We ran r²SCAN with HSE06 band edges on Vac_Ca in In₂CaP₂ (P6₃/mmc) (at the allowed chemical potentials that minimize its formation energy) (remark: further charges may be stable) and found that its formation energy with Fermi level at valence band top (charge -2) is 1.47 eV. We ran r²SCAN with HSE06 band edges on Sr_Ag in BeAg₂SiS₄ (I-4) (2c site (0, 0.5, 0.25), most favorable growth conditions for this defect) and found that its formation energy with Fermi level at valence band top (charge +1) is 0.11 eV and its formation energy with Fermi level at valence band top (charge -1) is 6.03 eV. We ran r²SCAN with HSE06 band edges on Nd_Sr in SrZr₄As₆O₂₄ (R-3) (at the allowed chemical potentials that minimize its formation energy) and found that its formation energy with Fermi level at valence band top (charge +1) is -2.06 eV, its formation energy with Fermi level at valence band top (charge 0) is 2.55 eV and its formation energy with Fermi level at valence band top (charge -1) is 5.89 eV. When Oᵢ in γ-dicalcium germanate (at the allowed chemical potentials that minimize its formation energy) is calculated with r²SCAN with HSE06 band edges, the formation energy with Fermi level at valence band top (charge +2) is 0.92 eV, the formation energy with Fermi level at valence band top (charge +1) is 0.95 eV, the formation energy with Fermi level at valence band top (charge 0) is 2.16 eV, the formation energy with Fermi level at valence band top (charge -1) is 5.07 eV and the formation energy with Fermi level at valence band top (charge -2) is 8.29 eV. We ran r²SCAN with HSE06 band edges on Pb on Bi's site in Bi6SeO12 (R-3) (in equilibrium with the phases into which the crystal would decompose) and found that its formation energy with Fermi level at valence band top (charge +1) is -0.41 eV, its formation energy with Fermi level at valence band top (charge 0) is 0.91 eV and its formation energy with Fermi level at valence band top (charge -1) is 1.80 eV. We ran r²SCAN with HSE06 band edges on Oᵢ in Be₃SrO₄ (P-62c) (at the allowed chemical potentials that minimize its formation energy) and found that its formation energy with Fermi level at valence band top (charge +1) is 1.51 eV, its formation energy with Fermi level at valence band top (charge 0) is 1.85 eV, its formation energy with Fermi level at valence band top (charge -1) is 3.79 eV and its formation energy with Fermi level at valence band top (charge -2) is 6.00 eV. When In_Zn in AlZnLa₃S₇ (P6₃) (at the allowed chemical potentials that minimize its formation energy) is calculated with r²SCAN with HSE06 band edges (remark: further charges may be stable), the formation energy with Fermi level at valence band top (charge +1) is -1.12 eV, the formation energy with Fermi level at valence band top (charge 0) is 1.11 eV and the formation energy with Fermi level at valence band top (charge -1) is 3.43 eV. We ran r²SCAN with HSE06 band edges on La_Ca in Li₄CaB₂O₆ (Pnnm) (at the allowed chemical potentials that minimize its formation energy) (remark: further charges may be stable) and found that its formation energy with Fermi level at valence band top (charge +1) is -3.79 eV, its formation energy with Fermi level at valence band top (charge 0) is 1.96 eV and its formation energy with Fermi level at valence band top (charge -1) is 7.67 eV.